First-principles data

Calculations on ZnCuIrBa in R3m with r²SCAN yield a 3d-projected electron count per Zn site in the occupied bands of 10 and a centroid of the occupied Zn 3d PDOS (EF = 0) of -7.22 eV. With r2SCAN+U, we obtain for CoBaO2Br in Cmcm a crystal density of 4.64 g/cm^3. With HSE06, we obtain for Zn2Au2Ba3As4 in P-3m1 a calculated band gap in the presence of spin-orbit coupling of 0.00 eV. Calculations on AgPt4Ca2Si3 in P-4m2 with r²SCAN (remark: elastically unstable) yield a second-order elastic constant C11 of 146 GPa, a second-order elastic constant C12 of 99.4 GPa, a second-order elastic constant C13 of 133 GPa, a second-order elastic constant C33 of 180 GPa, a second-order elastic constant C44 of 15.3 GPa and a second-order elastic constant C66 of -2.4 GPa. Calculations on Mn2Mo3TiB4 in Amm2 with r²SCAN yield a second-order elastic constant C44 of 162 GPa, a second-order elastic constant C55 of 229 GPa and a second-order elastic constant C66 of 227 GPa. With r²SCAN, we obtain for RhCo3Zr4 in R-3m a mean net atomic charge of Zr from Bader analysis of 1.41 e, a mean net atomic charge of Co from Bader analysis of -1.23 e and a mean net atomic charge of Rh from Bader analysis of -1.95 e. Calculations on Bi2ZnF8 in C2/m with r2SCAN shifted to the HSE06 gap yield a direct absorption onset at α = 1 μm⁻¹ of 6.31 eV, a calculated energy difference ΔE (absorption onset minus band gap) of 0.25 eV, a direct absorption onset at α = 10 μm⁻¹ of 6.63 eV, a 589 nm absorption coefficient due to k-conserving transitions of 0.00 per μm and a photovoltaic efficiency limit of a 0.5 μm film from direct optical transitions of 0.0 %. With r²SCAN, we obtain for Bi2Rh2Sr in P21/m a CIELAB lightness L* of 76, a CIE a* of 0.00, a color parameter b* of 15 and a CIELAB chroma C* of 15. With r2SCAN+rVV10, we obtain for Bi3SbTe6 in R-3m a shear modulus G of 18.8 GPa, a Young modulus of 46.6 GPa, a transverse contraction ratio of 0.24, a crystal density of 7.29 g/cm^3, a bulk modulus −V(∂P/∂V) of 27.7 GPa and a universal anisotropy index A^U of 1.7. With r²SCAN, we obtain for CaIrPN in P4/nmm an atomic volume of 15.1 Å3/atom. With r²SCAN, we obtain for La3Ir2B2N3 in I4/mmm an ε′(633 nm) of 7.9 and an ε2 at 633 nm of 9.9. With r²SCAN, we obtain for PtZnBa3O6 in R-3c an energy separation between the two highest valence bands of 0.00 eV.